Computed values

| compound | symmetry | case | theory | remark | E_vac − E_CBM [eV] |
|---|---|---|---|---|---|
| AgAlO2 | P63/mmc | (10-10) surface, 5.0 Å film | HISS | - | 2.95 |
| CrCu2S4 | - | Fe substitutional on Cu (Fe_Cu) in a sheet, 1 in 8 | r²SCAN | doubtful | 5.29 |